Computed values

## CaLi [No. 123]
PBEsol results
ρ0λ along c: 11.03 10⁻¹⁶ Ω m²

## AgMg [No. 166]
PBE results
ρ0λ along c: 9.496 10⁻¹⁶ Ω m²

## CuAl [No. 123]
WC results
ρ0λ along c: 6.047 10⁻¹⁶ Ω m²

## IrNi [No. 123]
PBEsol results
ρ0λ along c: 5.276 10⁻¹⁶ Ω m²

## L10 AuAg
PBE results
ρ0λ along c: 10.34 10⁻¹⁶ Ω m²
ΔE_mix vs. Fm-3m Au and Fm-3m Ag: -61.84 meV per atom

## AgAl [No. 123]
PBE results
ρ0λ along c: 8.284 10⁻¹⁶ Ω m²

## titanium nickelide [No. 123]
PBEsol results
ρ0λ along c: 4.931 10⁻¹⁶ Ω m²

## molybdenum [No. 166]
PBE results
ρ0λ along c: 6.100 10⁻¹⁶ Ω m²

## β-tin elemental silicon
PBEsol results
ρ0λ along c: 6.073 10⁻¹⁶ Ω m²

## Na [R-3m]
WC results
ρ0λ along c: 13.99 10⁻¹⁶ Ω m²

## ScRu [R-3m]
PBE results
ρ0λ along c: 6.271 10⁻¹⁶ Ω m²

## CuFe [No. 123]
PBEsol results
ρ0λ along c: 7.417 10⁻¹⁶ Ω m²

## gamma-molybdenum monocarbide [No. 187]
PBE results
ρ0λ along c: 19.29 10⁻¹⁶ Ω m²

## body-centered tetragonal indium metal
AM05 results
ρ0λ along c: 7.159 10⁻¹⁶ Ω m²

## AgLi [No. 141]
PBE results
ρ0λ along c: 8.560 10⁻¹⁶ Ω m²